DFT results

ScCuBaTe$_2$Se (space group No. 63), point defect La$_{\mathrm{Ba}}$ by DD-RSH-CAM (remark: further charges may be stable) → trap level E$_t$ − E$_v$ (0/+) 1.21 eV, trap depth E$_c$ − E$_t$ (0/+) 0.02 eV
GaPoBr (space group No. 14), point defect V$_{\mathrm{Ga}}$ by HSE → trap level E$_t$ − E$_v$ (2-/-) 1.79 eV, trap depth E$_c$ − E$_t$ (2-/-) 0.40 eV, trap level E$_t$ − E$_v$ (3-/2-) 1.87 eV, trap depth E$_c$ − E$_t$ (3-/2-) 0.32 eV